{"compound": "tetragonal AuCu2Ag", "space_group": "P4/mmm", "method": "RPA@r²SCAN", "remark": "doubtful: the cell and its end members may not have kept one structure", "mixing enthalpy with respect to Pm-3m AuCu3 and Pm-3m AuAg3 [meV per atom]": 46.95}
{"compound": "AuCuAg2", "space_group": "P4/mmm", "method": "r2SCAN", "remark": "doubtful: the cell and its end members may not have kept one structure", "mixing enthalpy with respect to Pm-3m AuCu3 and Pm-3m AuAg3 [meV per atom]": 64.97}